Calculated properties

LaIn2BiSe4 in P2/m, neutral Se vacancy (next to 2 Bi, 3 In and 1 La), 32-atom cell / CAM-B3LYP (remark: doubtful: differences from other cells or methods may come from unequal k-meshes, smearings or other settings) / calculated widest gap near the Fermi level 3.018 eV / calculated gap between filled and empty levels 3.018 eV
tetragonal Cs2TlVSe4 in I-42m, Cd-on-Tl substitution (Cd_Tl), 1 in 4 / r²SCAN / calculated widest gap near the Fermi level 0.656 eV / calculated gap between filled and empty levels 0.413 eV